First-principles data

At the r2SCAN+U+rVV10 level, FePdSbO5 in Imma shows an E_form of -1.2 eV/atom.

According to r2SCAN+rVV10, Au₄Bi₂S in #139 has an E_form of 0.1 eV/atom.